First-principles data

Vanadium incorporated on the Zr sublattice in m-O₂Zr (charge +2, spin 1/2, about C1 symmetry, nucleus: Zr with 7 O at 2.03 to 2.23 Å, 2.22 Å from the atom with the most spin) was studied in PBEsol on HSE06 geometries (remark: hardly checked against measurements for such a metal; a lower, rearranged state exists; the isotropic part lacks core polarization), where its axial ⁹¹Zr hyperfine coupling b (A∥ = a + 2b) equals -0.40 MHz.